Calculated properties

Crystal  Symmetry  System  Method  Remark  Result
amorphous In-Ga-Zn-O (In:Ga:Zn = 5:1:6)  -  In atom (bonded to 6 O; 2.83 Å from the defect) at interstitial H (charge -1; as a hydroxyl; nearest metals Zn at 2.6 Å, In at 2.7 Å, Ga at 2.8 Å, Zn at 2.8 Å and In at 2.8 Å)  HSE06 on r2SCAN geometries  such values missed their lab check, which had only other elements; a learned potential made the glass; it may ionize in a larger cell; metals trap two of the electrons, and in HSE06 such forms are almost never as stable as charge +1  quadrupole coupling C_Q of ¹¹⁵In 216 MHz
reaction MoO2(acac)2* → MoO2(CH3C(O)CHC(CH2)O)(acac)* + H* on Mo(321) precovered with 9.0 NH per nm²  -  1.67 nm² cell, acac: acetylacetonate  harmonic transition-state theory on optB88-vdW//rev-vdW-DF2  the same calculation in rev-vdW-DF2 missed its lab check on clean surfaces' barriers; the layer rearranges into a higher form than its reference, and a lower one may exist; the search may have missed a lower arrangement of the layer; may be too fast, as any rise to the separated fragments isn't counted  log10 of the forward rate constant in s⁻¹ (200 °C) 9.2; log10 of the forward rate constant in s⁻¹ (300 °C) 9.9; log10 of the forward rate constant in s⁻¹ (400 °C) 10.5; log10 of the reaction probability per collision from the gas (300 °C, if the layer doesn't block it) 0.0
ordered Mg0.75Cd0.25Te  P-43m  Au substitutional on Mg, an ordered alloy, with chemical potentials relative to the elements of 0 eV for Au and 0 eV for Mg  r2SCAN+rVV10 with HSE06 band edges + a polaron self-interaction correction  not checked against measurements  formation energy with Fermi level at valence band top (charge 0) 3.00 eV
gallium antimonide GaSb  -  antisite Sb on the Ga sublattice, in its lowest form at each charge  HSE06  not checked against measurements  transition level above the valence band top at a hydrostatic volume change of -1.5% (+1/0) 0.648 eV; transition level above the valence band top at -2% biaxial strain in the (001) plane (+1/0) 0.561 eV; transition level above the valence band top at -1% strain under uniaxial stress along [110] (+1/0) 0.574 eV; transition level above the valence band top at +1% strain under uniaxial stress along [110] (+1/0) 0.588 eV
SiCl2N(CH3)2* → SiClN(CH3)2* + Cl* on the Mo/Si-terminated (110) surface of tetragonal MoSi2  -  -  r2SCAN+rVV10//rev-vdW-DF2  the same calculation in rev-vdW-DF2 missed its lab check; no saddle was found on the path  energy of the proposed path's top above the adsorbed reactant 0.27 eV
O-vacancy defect near the interface of an amorphous La2O3 film on amorphous SiO2  -  1.8 Å into the amorphous La2O3 from interface 1  TASK  one site in one model; a metastable level in HSE06; the glass itself may hold the carrier; a nearby site is lower; a lower state of another sort isn't counted; the same calculation in HSE06 missed its lab check  transition level above valence band of amorphous La2O3 (+1/0) 4.07 eV
α-cristobalite SiO2(101) with 4.9 Q³ silanols/nm²  -  surface O atom (bonded to H and Si, and to Ga of the adsorbate; level with the adsorbate-free surface's top heavy atom) beside the adsorbed product of the step O-GaEt2* → O-Ga(CH2CH2)* + C2H6 (earlier: GaEt3 binds at O-H and loses Et as C2H6), coverage 0.61 per nm²  PBEsol ΔSCF on r2SCAN+rVV10 geometries  its lab check passed, but had no case like this; the product may have lower forms  core-level O 1s binding energy (from the vacuum level of the adsorbate-free surface, calibrated to one measured line) 539.60 eV; core-level O 1s binding-energy shift (relative to the substrate's own line) 1.65 eV
the reaction SiH3CH3* → SiH2CH3* + H* on Ni-terminated δ-Ni2Si(100) (axes b < a < c) precovered with 2.9 PF3 per nm²  -  1.05 nm² cell  RPBE//rev-vdW-DF2  it may split as it lands; the layer rearranges into a higher form than its reference, and a lower one may exist  activation barrier from the adsorbed reactant 0.47 eV